{"formula": "KCoTiO₄", "sg": "#11", "xc": "hybrid DFT (HSE06)", "theoretical energy band gap [eV]": 3.81}
{"formula": "KSCN", "sg": "Pbcm", "xc": "DFT (r2SCAN)", "theoretical energy band gap [eV]": 4.51}
{"formula": "LiSc(CN₂)₂", "sg": "#12", "xc": "DFT (r2SCAN)", "theoretical energy band gap [eV]": 2.73}
{"formula": "Li₂CaSiO₄", "sg": "#8", "xc": "DD-r²SCANH", "theoretical energy band gap [eV]": 9.00}
{"formula": "Te₃O₅F₂", "sg": "#4", "xc": "hybrid DFT (HSE06)", "theoretical energy band gap [eV]": 4.40}
{"formula": "CoScO₃", "sg": "#161", "xc": "DD-r²SCANH", "theoretical energy band gap [eV]": 3.09}
{"formula": "Ba₂Cu₂Ga", "sg": "#164", "xc": "DFT (r2SCAN)", "theoretical energy band gap [eV]": 0.00}
{"formula": "CaLaH4F", "sg": "R3m", "xc": "DFT (r2SCAN)", "theoretical energy band gap [eV]": 1.76}
{"formula": "InSeBr", "sg": "#160", "xc": "hybrid DFT (HSE06)", "theoretical energy band gap [eV]": 2.64}
{"formula": "Mg₃Rh₃Pb", "sg": "#166", "xc": "DFT (r2SCAN)", "theoretical energy band gap [eV]": 0.00}
{"formula": "K₂PdH₄", "sg": "#139", "xc": "hybrid DFT (HSE06)", "theoretical energy band gap [eV]": 3.92}
{"formula": "RuSiP", "sg": "#14", "xc": "hybrid DFT (HSE06)", "theoretical energy band gap [eV]": 0.00}
{"formula": "Ba₅Zr₅Ge₂S₁₉", "sg": "#4", "xc": "hybrid DFT (HSE06)", "theoretical energy band gap [eV]": 1.86}
{"formula": "Pb₅Te₃I₄", "sg": "#2", "xc": "hybrid DFT (HSE06)", "theoretical energy band gap [eV]": 1.55}
{"formula": "Tb₆MgO₆Cl₈", "sg": "#164", "xc": "hybrid DFT (HSE06)", "remark": "4f levels left out", "theoretical energy band gap [eV]": 5.70}
{"formula": "SnIr₂Se₃", "sg": "#4", "xc": "hybrid DFT (HSE06)", "theoretical energy band gap [eV]": 0.00}
{"formula": "KAlF₄", "sg": "#127", "xc": "hybrid DFT (HSE06)", "theoretical energy band gap [eV]": 9.66}
{"formula": "Mg3ZnO4", "sg": "I4/mmm", "xc": "an optimally tuned hybrid with spin-orbit coupling", "theoretical energy band gap [eV]": 5.76}
{"formula": "Ac3AlN", "sg": "Pm-3m", "xc": "DFT (r2SCAN)", "theoretical energy band gap [eV]": 0.00}
{"formula": "YSe", "sg": "#194", "measured": "YSe (Fm-3m): band gap = 0 eV (a metal, no gap)", "xc": "DFT (r2SCAN)", "theoretical energy band gap [eV]": 0.00}
{"formula": "LiBiF4", "sg": "I41/a", "xc": "DD-r²SCANH with spin-orbit coupling", "theoretical energy band gap [eV]": 7.37}
{"formula": "Cs₃AgCl₂", "sg": "#123", "xc": "hybrid DFT (HSE06)", "theoretical energy band gap [eV]": 1.16}
{"formula": "tetragonal CsAuCl₃ perovskite", "sg": "#139", "xc": "DD-r²SCANH with spin-orbit coupling", "theoretical energy band gap [eV]": 0.93}
{"formula": "CaBiO₂Cl", "sg": "#11", "xc": "hybrid DFT (HSE06)", "theoretical energy band gap [eV]": 4.64}